scalar-relativistic ωB97M-V predicts that an isolated system of one neutral technetium atom and one neutral lanthanum atom (lowest potential curve found, separated-atom asymptote set to zero) (remark: not checked against measurements) has a pair interaction energy at an interatomic distance of 0.8 Å of 648.2 eV, a pair interaction energy at an interatomic distance of 0.9 Å of 408.0 eV, a pair interaction energy at an interatomic distance of 1 Å of 254.9 eV, a pair interaction energy at an interatomic distance of 1.1 Å of 157.2 eV, a pair interaction energy at an interatomic distance of 1.2 Å of 95.53 eV and a pair interaction energy at an interatomic distance of 1.3 Å of 56.95 eV.
scalar-relativistic Hartree-Fock predicts that an isolated system of one neutral boron atom and one neutral molybdenum atom (lowest potential curve found, separated-atom asymptote set to zero) (remark: not checked against measurements) has a pair interaction energy at an interatomic distance of 0.9 Å of 60.02 eV, a pair interaction energy at an interatomic distance of 1 Å of 36.38 eV, a pair interaction energy at an interatomic distance of 1.1 Å of 22.15 eV, a pair interaction energy at an interatomic distance of 1.2 Å of 13.73 eV, a pair interaction energy at an interatomic distance of 1.3 Å of 8.645 eV and a pair interaction energy at an interatomic distance of 1.4 Å of 5.480 eV.